{"formula": "ordered Sn0.5Ge0.25Si0.25", "sg": "P3m1", "case": "Sb dopant on a Si site (Sb_Si) (next to 4 Sn), 1 in 8", "xc": "LAK", "electronic DOS in a window of about ±0.4 eV centered on the Fermi energy [states/eV per atom]": 0.170}
{"formula": "Al3CuNi2", "sg": "Cmmm", "case": "neutral antisite Ni on the Cu sublattice (Ni_Cu), 24-atom cell", "xc": "LDA (VWN)", "electronic DOS in a window of about ±0.4 eV centered on the Fermi energy [states/eV per atom]": 0.330}
{"formula": "Mo3NbSe8", "sg": "P-6m2", "xc": "DFT (LDA)", "electronic DOS in a window of about ±0.4 eV centered on the Fermi energy [states/eV per atom]": 0.222}
{"formula": "TiNb2Mo5", "sg": "Cm", "case": "under -2.4% of biaxial strain in the (001) plane (on the ordered crystal's own axes)", "xc": "DFT-PBE", "electronic DOS in a window of about ±0.4 eV centered on the Fermi energy [states/eV per atom]": 0.699}
{"formula": "Ni3Sc", "sg": "Pm-3m", "case": "Co dopant on a Ni site (Co_Ni), 4.17% Co", "xc": "DFT-PBEsol", "electronic DOS in a window of about ±0.4 eV centered on the Fermi energy [states/eV per atom]": 0.950, "electron spin polarization in an energy window around EF [%]": -25.36, "total spin moment per cell [μ_B]": 4.177, "largest single-site spin moment (m_max) [μ_B]": 1.098}
{"formula": "ordered Sn0.5Ge0.5", "sg": "F-43m", "xc": "DFT (LDA)", "electronic DOS in a window of about ±0.4 eV centered on the Fermi energy [states/eV per atom]": 0.069}
{"formula": "face-centered cubic Mg", "case": "substitutional Cu dopant (Cu_Mg), 1 in 27", "xc": "DFT-PBE", "remark": "doubtful: the k-mesh, or the interpolation on it, may be too coarse", "electronic DOS in a window of about ±0.4 eV centered on the Fermi energy [states/eV per atom]": 0.452}
{"formula": "AuCdLi2", "sg": "Fm-3m", "case": "Hg dopant on an Au site (Hg_Au), 12.5% Hg", "xc": "DFT (LDA)", "electronic DOS in a window of about ±0.4 eV centered on the Fermi energy [states/eV per atom]": 0.297}
{"formula": "alpha-Al", "xc": "DFT-PBE", "electronic DOS in a window of about ±0.4 eV centered on the Fermi energy [states/eV per atom]": 0.402}
{"formula": "CoGeNiSi", "sg": "Pmm2", "xc": "AM05", "electronic DOS in a window of about ±0.4 eV centered on the Fermi energy [states/eV per atom]": 0.539}
{"formula": "AlB2Fe2 MAB phase", "case": "C dopant on a B site (C_B), 25% C", "xc": "DFT-PBEsol", "electronic DOS in a window of about ±0.4 eV centered on the Fermi energy [states/eV per atom]": 0.489, "electron spin polarization in an energy window around EF [%]": -26.42, "total spin moment per cell [μ_B]": 4.871, "largest single-site spin moment (m_max) [μ_B]": 1.261}
{"formula": "ordered PtS0.5Se1.5", "sg": "Cm", "case": "neutral S vacancy (V_S), 36-atom cell", "xc": "DFT-PBEsol", "electronic DOS in a window of about ±0.4 eV centered on the Fermi energy [states/eV per atom]": 0.283}